First-principles data

Cu3Ni2Al (space group P6/mmm, hexagonal) was studied in HSE12s, where its Voigt–Reuss–Hill shear modulus equals 50.27 GPa, its VRH Young's modulus equals 133.9 GPa, its elastic tensor component C11 equals 207.6 GPa, its elastic tensor component C12 equals 121.2 GPa, its elastic tensor component C13 equals 71.56 GPa and its elastic tensor component C33 equals 246.8 GPa.